DFT results

monoclinic LiYO2 [P21/c] was studied in r2SCAN, where its zz component of the Li electric-field-gradient tensor in its principal axis system equals 0.37 ×10²¹ V/m², its ηQ(Li) equals 0.86, its unsigned quadrupole coupling constant (QCC) of Li equals 0.357 MHz, its max. NQR freq. (Li) equals 0.199 MHz, its zz component of the Y electric-field-gradient tensor in its principal axis system equals -1.62 ×10²¹ V/m² and its ηQ(Y) equals 0.98.
Within r2SCAN, AgBi2VO6 [R3, No. 146] is found to have a zz component of the Ag electric-field-gradient tensor in its principal axis system of 16.2 ×10²¹ V/m², a ηQ(Ag) of 0.00, a zz component of the V electric-field-gradient tensor in its principal axis system of 3.62 ×10²¹ V/m², a ηQ(V) of 0.00, an unsigned quadrupole coupling constant (QCC) of V of 4.55 MHz and a max. NQR freq. (V) of 0.975 MHz.
TiMnCu4In2 [P4/mmm, No. 123] was studied in r2SCAN, where its zz component of the Ti electric-field-gradient tensor in its principal axis system equals -1.19 ×10²¹ V/m², its ηQ(Ti) equals 0.00, its unsigned quadrupole coupling constant (QCC) of Ti equals 7.09 MHz, its max. NQR freq. (Ti) equals 1.52 MHz, its zz component of the Mn electric-field-gradient tensor in its principal axis system equals 0.35 ×10²¹ V/m² and its ηQ(Mn) equals 0.00.
Within r2SCAN, BaAgZrF7 [Pnma] is found to have a zz component of the Ag electric-field-gradient tensor in its principal axis system of -2.01 ×10²¹ V/m², a ηQ(Ag) of 0.27, a zz component of the Ba electric-field-gradient tensor in its principal axis system of -4.44 ×10²¹ V/m², a ηQ(Ba) of 0.41, an unsigned quadrupole coupling constant (QCC) of Ba of 25.3 MHz and a max. NQR freq. (Ba) of 13.0 MHz.
NbTeSe2 [P2/m, No. 10] was studied in r²SCAN+rVV10, where its zz component of the Te electric-field-gradient tensor in its principal axis system equals -49.0 ×10²¹ V/m² and its ηQ(Te) equals 0.49.
Within r²SCAN+rVV10, Fr2ZrAg2Po4 [C222] is found to have a zz component of the Po electric-field-gradient tensor in its principal axis system of 31.6 ×10²¹ V/m² and a ηQ(Po) of 0.89.
La2Zn7Ga [P-4m2, No. 115] was studied in r2SCAN, where its zz component of the La electric-field-gradient tensor in its principal axis system equals 6.38 ×10²¹ V/m², its ηQ(La) equals 0.38, its unsigned quadrupole coupling constant (QCC) of La equals 31.8 MHz, its max. NQR freq. (La) equals 6.71 MHz, its zz component of the Ga electric-field-gradient tensor in its principal axis system equals -5.55 ×10²¹ V/m² and its ηQ(Ga) equals 0.00.
Ti2TaNbC4 [P2/m] was studied in r2SCAN, where its zz component of the Ta electric-field-gradient tensor in its principal axis system equals -2.44 ×10²¹ V/m², its ηQ(Ta) equals 0.14, its unsigned quadrupole coupling constant (QCC) of Ta equals 187 MHz, its max. NQR freq. (Ta) equals 40.0 MHz, its zz component of the Nb electric-field-gradient tensor in its principal axis system equals -0.97 ×10²¹ V/m² and its ηQ(Nb) equals 0.17.